Computed values

* tetragonal PtCo$_3$Al$_4$ (space group P4/mmm): DFT (PBEsol) density of states N(E) averaged over approximately E$_F$ ± 0.2 eV 0.341 states/eV per atom
* tetragonal DyCuNiGe$_2$ (space group I-4m2), -3% [100] uniaxial strain: DFT (PBEsol) density of states N(E) averaged over approximately E$_F$ ± 0.2 eV 1.824 states/eV per atom, spin polarisation in the vicinity of the Fermi level -74.11 %, maximum local spin moment 4.653 μB, strain energy E$_s$ 3.408 meV atom⁻¹, σ (uniaxial, tension positive) -3.409 GPa
* orthorhombic NiCu$_3$Ru$_5$ (space group Imm2), (001) in-plane biaxial strain of -0.5%: DFT (PBEsol) density of states N(E) averaged over approximately E$_F$ ± 0.2 eV 0.937 states/eV per atom, strain energy E$_s$ 0.886 meV atom⁻¹, average in-plane stress (σ$_{xx}$ + σ$_{yy}$)/2 (tensile > 0) -2.342 GPa
* monoclinic ZnFe$_2$Se$_4$ (space group C2/m): optB88-vdW density of states N(E) averaged over approximately E$_F$ ± 0.2 eV 0.502 states/eV per atom, spin polarisation in the vicinity of the Fermi level 11.20 %, maximum local spin moment 0.953 μB
* α-Sr$_2$VO$_4$: DFT (PBEsol) density of states N(E) averaged over approximately E$_F$ ± 0.2 eV 0.325 states/eV per atom, spin polarisation in the vicinity of the Fermi level 82.52 %, maximum local spin moment 0.588 μB
* monoclinic ZnTeSe$_2$ (space group C2/m): r2SCAN+D3(BJ) density of states N(E) averaged over approximately E$_F$ ± 0.2 eV 0.100 states/eV per atom
* tetragonal NiPtAl$_2$ (space group P4/mmm), sheared by +3% between the [100] and [001] axes: LDA (VWN) density of states N(E) averaged over approximately E$_F$ ± 0.2 eV 0.413 states/eV per atom, mean carrier speed at the Fermi energy 6.639 10⁵ m/s
* tetragonal Zr$_2$WAl$_2$ (space group P4/mbm): DFT (PBEsol) density of states N(E) averaged over approximately E$_F$ ± 0.2 eV 0.636 states/eV per atom